Calculated properties

LuInO$_3$ in C2/m | DFT-PBE | ΔE$_f$: -2.56 eV/atom
Na$_3$MgYSe$_4$ in P$\bar{4}$3m | PET-OMat-S (machine-learned potential) | ΔE$_f$: -1.13 eV/atom
TiSiGe in Pnma | DFT-PBEsol | ΔE$_f$: -0.41 eV/atom
In$_3$GaAl$_2$As$_6$ in P3m1 | PET-OMAD-S (machine-learned potential) | ΔE$_f$: -0.27 eV/atom
HfSi6C4Ge3 in R3m | AM05 | ΔE$_f$: 0.10 eV/atom
TiNbSi$_4$ in Amm2 | PET-OMat-S (machine-learned potential) | ΔE$_f$: -0.50 eV/atom
NbZrTiO$_6$ in P3m1 | DFT-PBEsol (remark: doubtful: it includes the strain energy of another functional's geometry) | ΔE$_f$: -2.95 eV/atom
Cs$_4$BiTaCl$_{12}$ in R$\bar{3}$m | DFT-r2SCAN (remark: doubtful: it includes the strain energy of another functional's geometry) | ΔE$_f$: -1.87 eV/atom
ZrTiSe4 in P-3m1 | DFT-PBE (remark: doubtful: it includes the strain energy of another functional's geometry) | ΔE$_f$: -1.19 eV/atom
Ga$_5$P$_3$As$_2$ in R3m | DFT-PBEsol | ΔE$_f$: -0.36 eV/atom
Ti$_3$C$_2$Sn MAX phase in P6$_3$/mmc | PET-OMat-S (machine-learned potential) | ΔE$_f$: -0.83 eV/atom
In$_3$V$_2$As$_3$ in R32 | PET-OMat-S (machine-learned potential) | ΔE$_f$: 0.20 eV/atom
BiRuO$_3$ in R3m | DFT-PBE | ΔE$_f$: -0.84 eV/atom
ZnTe2O5 in Pbcn | MACE-MPA-0 (machine-learned potential) | ΔE$_f$: -1.30 eV/atom
HfZr$_3$O$_8$ in C222 | DFT-PBEsol (remark: doubtful: it includes the strain energy of another functional's geometry) | ΔE$_f$: -3.54 eV/atom
LiCrIrO$_4$ in P4$_3$22 | PBE+U | ΔE$_f$: -1.67 eV/atom
Pb$_2$ZnS$_2$Se in P3m1 | DFT-PBEsol | ΔE$_f$: -0.48 eV/atom
Cd$_2$HgZnS$_4$ in P3m1, P3m1 ordered phase, 30% dissimilar pairs | DFT-PBE (remark: doubtful: it includes the strain energy of another functional's geometry) | ΔE$_f$: -0.55 eV/atom
SrPbZr$_2$O$_6$ in Pmm2 | DFT-PBE | ΔE$_f$: -2.96 eV/atom
SnPb$_3$ in P$\bar{4}$m2 | PET-MAD-S 1.6 (machine-learned potential) | ΔE$_f$: 0.15 eV/atom
Pb$_2$HfSnO$_6$ in Pmm2 | DFT-PBE (remark: doubtful: it includes the strain energy of another functional's geometry) | ΔE$_f$: -1.93 eV/atom
Sr2PbSnO6 in Fm-3m | DFT-r2SCAN | ΔE$_f$: -2.15 eV/atom
In$_8$Se$_5$S$_3$ in P3m1 | BLYP+D3 (remark: doubtful: it includes the strain energy of another functional's geometry) | ΔE$_f$: -0.68 eV/atom
AlBNSb in Pmm2 | DFT-r2SCAN (remark: doubtful: it includes the strain energy of another functional's geometry) | ΔE$_f$: -0.03 eV/atom
CdZnCrO$_4$ in P4$_3$22 | PBE+U | ΔE$_f$: -1.71 eV/atom
Ta$_2$HfNbCo$_6$Al$_2$ in P3m1 | optB88-vdW | ΔE$_f$: -0.38 eV/atom
quartz (SiO$_2$) in P3$_2$21 | DFT-r2SCAN (remark: doubtful: it includes the strain energy of another functional's geometry) | ΔE$_f$: -2.93 eV/atom [lab value: formation enthalpy -911 kJ/mol (α quartz, 298.15 K)]
TiO$_2$ in P3$_1$21 | r2SCAN+rVV10 (remark: doubtful: it includes the strain energy of another functional's geometry) | ΔE$_f$: -3.21 eV/atom [lab value: TiO2 (phase not stated): formation enthalpy -944.7 kJ/mol (298 K)]
Ni2H in R-3m, spins ferromagnetic | DFT-PBE | ΔE$_f$: -0.01 eV/atom [lab value: NiH0.5 (alloy): formation enthalpy -2.2 kJ/mol (298 K, calorimetry)]
Cu4Ti3Al in Im-3m | MACE-MPA-0 (machine-learned potential) | ΔE$_f$: -0.08 eV/atom
ReAg$_2$Cl$_6$ in R$\bar{3}$ | rSCAN (remark: not the ground state; doubtful: it includes the strain energy of another functional's geometry) | ΔE$_f$: -0.75 eV/atom
In$_3$PAs$_2$ in C222 | DFT-PBEsol | ΔE$_f$: -0.19 eV/atom